Within DFT-HSE06, CaSc₄Zn₅(1 0 1) in P4/mmm, #123 (13.2 Å film) is found to have a workfunction of 3.41 eV.
Cs₂KIrH₆ in Fm3̄m, #225 was studied in DFT (LDA), where its electron effective mass m* equals 0.77 m_0.
Pb₂CdSeTe₂ in P3m1, #156 was studied in DFT (LDA), where its computed gap between the highest occupied and lowest unoccupied levels equals 0.198 eV.
A Fe substitutional on Mo (site 1 of 3) in WMo₃S₆Te₂ in P3m1, #156 (1 in 9) was studied in vdW-DF2, where its computed gap between the highest occupied and lowest unoccupied levels equals 0.000 eV.
Within DFT-r2SCAN, NiCuAl₄(101̄0) in P3̄m1, #164 (9.8 Å film) is found to have a workfunction of 4.18 eV.
Within HISS, a Te substitutional on S (site 4 of 4) in MgPb₆S₇ in P1̄, #2 (1 in 14) is found to have a computed largest spacing between adjacent energy levels near the Fermi level of 1.435 eV and a computed gap between the highest occupied and lowest unoccupied levels of 1.435 eV.
Within r²SCAN+D3(BJ), a Cl substitutional on Se (next to 3 Pt) in Pt₃NiSe₈ in R3̄m, #166 (1 in 32) is found to have a N(E) within ~0.4 eV of EF of 0.249 states/eV per atom.
Within DFT-HSE06, a neutral Ir self-interstitial in Sc₆IrO₁₂ in R3̄, #148 (38-atom cell, from the pure elements) (remark: doubtful: it includes the strain energy of another functional's geometry) is found to have a formation energy E_f of 0.75 eV.
H substituting for O (site 3 of 7) in Al2Ti2GeO9 in C2/m (1 in 18) was studied in DFT (LDA) (remark: doubtful: it includes the strain energy of another functional's geometry), where its ΔE_sub equals 4.02 eV.
Within DFT-HSE06, CaNb₂Ir₂ in I4/mmm, #139 is found to have a N(E) within ~0.4 eV of EF of 0.395 states/eV per atom.
Within HSEsol, Pt₃Pd₇(1 0 0) in C2/m, #12 (20.6 Å film) is found to have a workfunction of 5.16 eV.
Within DFT-PBEsol, a neutral vacancy on the Al sublattice in MnAlGe in Pnma, #62 (24-atom cell) is found to have a total magnetic moment per cell of 2.999 μB and a maximum local spin moment of 1.699 μB.
Within rev-vdW-DF2, the (100) surface of BaMg2AgSi in I4mm (9.1 Å film) is found to have a N(E) within ~0.2 eV of EF of 0.489 states/eV per atom.
Within DFT-r2SCAN, HfTi₂N in Cmmm, #65 is found to have a volume per atom of 14.8 Å3/atom.
Ca₄Ag₄BiSb₃ in Pm, #6 was studied in DFT-r2SCAN, where its mixing enthalpy with respect to Pnma CaAgSb and Pnma CaAgBi equals 1.496 meV atom⁻¹.
Mg₂Ga in P6̄2m, #189 was studied in MS0, where its N(E) within ~0.4 eV of EF equals 0.402 states/eV per atom.
Ag₂TeS₃ in Cc, #9 was studied in HISS+SOC, where its computed band gap equals 2.83 eV.
A neutral Ti interstitial in Ta2O5 in Cmmm (28-atom cell, from the pure elements) was studied in DFT-PBEsol, where its formation energy E_f equals 0.45 eV.
Sn₂PtSe₆ in P3̄1m, #162 was studied in DFT (LDA), where its electron effective mass m* equals 0.43 m_0.
The (10-10) surface of LuRe2 in P63/mmc (4.6 Å film) was studied in DFT-HSE06, where its computed band gap equals 0.00 eV.
Na substituting for Mg in MgPt3O6 in Cmmm (1 in 6) was studied in DFT-r2SCAN, where its computed largest spacing between adjacent energy levels near the Fermi level equals 0.837 eV and its computed gap between the highest occupied and lowest unoccupied levels equals 0.000 eV.
Al₅NP₃As(1 0 0) in Imm2, #44 (3.8 Å film) was studied in DFT-HSE06 (remark: doubtful: it includes the strain energy of another functional's geometry), where its surface energy σ equals 0.74 J m-2.
Within PET-OMat-S (machine-learned potential), the (11-20) surface of MoPd3 in R-3m (6.9 Å film) is found to have a surface energy σ of 1.81 J m-2.
Within HSE12, a neutral vacancy on the Te sublattice (site 2 of 2) in Rh₂Te in P31m, #157 (27-atom cell) is found to have a N(E) within ~0.4 eV of EF of 0.473 states/eV per atom.